At the PBEsol on r2SCAN geometries level, one impact of a neutral 25 eV Ar atom on amorphous SiO<sub>2</sub> functionalized with 2.1 trimethylsilyloxy and 2.1 OH groups per nm² (θ<sub>i</sub> = 0°, b = 1.65 Å from H at +1.5 Å and 0.92 Å from O at −1.2 Å relative to the top, T<sub>slab</sub> = 0 K, at max force on the projectile) (remark: not checked against measurements; one trajectory, not a mean; a learned potential made the glass) shows a system potential energy measured from that of the unperturbed target and the free projectile of 6.50 eV.

According to HSE06, S on O's site next to Ta on Hf's site in monoclinic HfO2 (space group P21/c) (in its lowest form at each charge) (remark: the supercell may bias an open shell's anisotropy; not checked against measurements) has a strain derivative of the defect formation energy, dE_f/dε, for biaxial tension in the (001) plane, q = -1, E<sub>F</sub> at the VBM of -294 meV/% and a strain coefficient of the formation energy for uniaxial stress along [100], tension positive, charge state q = -1, E<sub>F</sub> = VBM of -69 meV/%.

According to HSE06-D3(BJ)//r2SCAN+rVV10, the etch step *GaCl + HCl(g) → *GaCl-Cl + H (on 1 As), where Cl is shared with Ga (HCl splitting its H-Cl bond; once the site has reacted with 1 HCl) on clean GaAs(110) (cell area 1.35 nm²) (remark: its k-points omit Γ, so the gap may be too wide) has a theoretical E<sub>g</sub> of the thin slab before reaction, surface states included of 2.06 eV, a highest occupied level of the slab relative to the vacuum level before reaction of -5.94 eV, a lowest unoccupied level of the slab relative to the vacuum level before reaction of -3.88 eV and a theoretical thin-slab energy gap with the products still on the surface, taking surface states into account of 2.03 eV.

According to r2SCAN ΔSCF on r2SCAN+rVV10 geometries, a Ti atom (in C9H21O3Ti; bonded to 3 O, and to 2 O of the surface) of reacted Ti(OiPr)4 (split into C9H21O3Ti (on Mo and O) and C3H7O (on Mo)) on O(2×1)/Mo(110) with threefold-hollow adsorption at θ_O = 0.5 (surface coverage 0.55 nm⁻²) (remark: not checked against measurements; other products may be lower; less sure for a transition metal in a compound) has a core-level Ti 2p3/2 binding-energy shift (relative to Ti bonded to 4 O in gaseous Ti(OiPr)4, after adding the adsorbate-free surface's work function) of -1.00 eV, an initial-state part of the Ti 2p3/2 shift (relative to Ti bonded to 4 O in gaseous Ti(OiPr)4, after adding the adsorbate-free surface's work function) of 1.98 eV and a final-state (screening) part of the Ti 2p3/2 shift (relative to Ti bonded to 4 O in gaseous Ti(OiPr)4, after adding the adsorbate-free surface's work function) of -2.98 eV.

According to HSE06 on r2SCAN geometries, a Ga atom (neighbours O at 1.88, 1.92, 1.93 and 1.94 Å; H at 1.69 Å; nearest metal Ga at 2.80 Å; 1.69 Å from the defect) at an O vacancy holding one H (charge +1; as H on metal; the missing O was bonded to 4 Ga; nearest metals Ga at 1.9 Å, Ga at 2.1 Å, Ga at 2.5 Å, Ga at 2.7 Å and Ga at 3.0 Å) in a-InGaO (In:Ga = 1:5) (remark: such values missed their lab check; a learned potential made the glass; the structure isn't a minimum in HSE06; includes a lasting rearrangement of the glass) has a nuclear quadrupole coupling constant C_Q of ⁷¹Ga of 20.5 MHz and a quadrupole asymmetry parameter η of 0.24.

According to r2SCAN with semicore states, the 99 O atoms in amorphous multicomponent oxide with In, Ga and Zn cations in a mole ratio of 1:2:1 (defect-free quenched configuration #7) (remark: such values missed their lab check; a learned potential made the glass) has an average absolute nuclear quadrupole coupling constant C_Q of ¹⁷O across all sites of 4.08 MHz, a mean oxygen-17 quadrupolar coupling magnitude C_Q for the 58 atoms with 3 metal nearest neighbours of 5.14 MHz and a mean oxygen-17 quadrupolar coupling magnitude C_Q for the 40 atoms with 4 metal nearest neighbours of 2.59 MHz.

At the rev-vdW-DF2 level, the reaction Ru(CH2CHCH2)2(cod)* → Ru(CH2CHCH2)(cod)* + CH2CHCH2* on Ru(0001) precovered with 1.9 CH2CHCH2 per nm² (1.59 nm² cell, cod: 1,5-cyclooctadiene) (remark: this method missed its lab check on clean surfaces' barriers; the path may rise further; a lower path may have been missed; only an estimate, as no saddle converged) shows an activation energy from the adsorbed reactant of 0.37 eV.

At the PBEsol level, the step along [011] on the (100) surface of Co (space group Fm-3m) (unreconstructed, one layer high, from the vicinal (11 -1 1) surface with terraces 13.5 Å wide, for the Co atom with 10 neighbours within 2.94 Å) shows a z − z<sub>bulk</sub> (z along the outward normal of the vicinal surface) of 0.03 Å, an average change from bulk in the lengths of bonds to neighboring atoms of -0.3 %, an occupied d-band center relative to the Fermi level of -2.16 eV and a site-resolved magnetic moment of 1.69 μB.